Task: estimate the MACE-MPA-0+D3(BJ) (machine-learned potential) result for tetragonal RbInH<sub>4</sub> in No. 119 (remark: without LO-TO splitting).
Answer: top optical phonon 1645 cm-1

Task: estimate the PET-OMat-S (machine-learned potential) result for tetragonal ScFe<sub>5</sub>Sn<sub>2</sub>C<sub>2</sub> in No. 139 (remark: not the ground state; without LO-TO splitting).
Answer: top optical phonon 673 cm-1

Task: estimate the GGA-PBE result for orthorhombic GeSiO<sub>4</sub> in No. 65 (remark: without LO-TO splitting).
Answer: top optical phonon 840 cm-1

Q: What does SevenNet-l3i5 (machine-learned potential) give for Cu3Au-type MnPt<sub>3</sub> (P = 1.5 GPa) (remark: without LO-TO splitting)?
A: The top optical phonon is 200 cm-1.

Q: What does PBE+D3(BJ) give for trigonal Zn<sub>2</sub>PI in No. 156 (remark: without LO-TO splitting)?
A: The top optical phonon is 351 cm-1.

Q: What does PET-OMAD-S (machine-learned potential) give for TlAlNP in R3m (remark: without LO-TO splitting)?
A: The top optical phonon is 747 cm-1.

Q: What does MACE-MPA-0 (machine-learned potential) give for rhombohedral NbAl<sub>5</sub> in No. 167 (remark: without LO-TO splitting)?
A: The top optical phonon is 354 cm-1.

Q: What does PET-OMat-S (machine-learned potential) give for monoclinic YScGa<sub>2</sub>N<sub>4</sub> in No. 10 (remark: without LO-TO splitting)?
A: The top optical phonon is 616 cm-1.

Task: estimate the GGA-PBE result for trigonal In<sub>2</sub>NP in No. 156 (remark: without LO-TO splitting).
Answer: top optical phonon 467 cm-1

Task: estimate the BLYP result for cubic Pd<sub>2</sub>Si in No. 225 (+1.5% biaxial strain parallel to (001)) (remark: without LO-TO splitting).
Answer: top optical phonon 261 cm-1

Q: What does PET-OMAD-S (machine-learned potential) give for orthorhombic GeSi<sub>2</sub>C<sub>2</sub>Sn in No. 44 (remark: without LO-TO splitting)?
A: The top optical phonon is 743 cm-1.

Task: estimate the PET-OMat-S (machine-learned potential) result for Sn3Ge2Pb in Imm2 (remark: without LO-TO splitting).
Answer: top optical phonon 209 cm-1